F/a-HfO<sub>2</sub> at 6.7 F atoms nm⁻², surface Hf atom (bonded to 5 O and F, and to O of the adsorbate; 3.3 Å below the adsorbate-free surface's top heavy atom) beside reacted HCOOH (split into CHO2 (on Hf) and H (on O)), coverage 0.84 per nm²
functional: r²SCAN ΔSCF on r²SCAN+rVV10 geometries
remark: its lab check passed, but had no case like this; one small patch, and a learned potential made the glass; the surface is metastable, as it has a lower form; other products may be lower; less sure for a transition metal in a compound
ΔBE(Hf 4f7/2) vs. the substrate peak: 0.65 eV
Hf 4f7/2 BE shift from the substrate line (initial-state part only): 0.52 eV
core-hole screening contribution to the Hf 4f7/2 BE shift relative to the substrate signal: 0.13 eV